low-cristobalite SiO2(101) (single-silanol coverage: 4.9 nm⁻²), band of the O-H stretch of hydrogen-bonded OH bonded to Si (one mode per cell) at the reacting site before the step O-Hf(C5H5)2Cl* + H2O → O-Hf(C5H5)2(OH)* + HCl (earlier: HfCp2Cl2 binds at O-H and loses Cl as HCl), 1.6 nm² cell | PBEsol (remark: not checked against measurements; rough, from few k-points) | IR band intensity per simulation cell (sum over both field directions parallel to the surface) 900 km/mol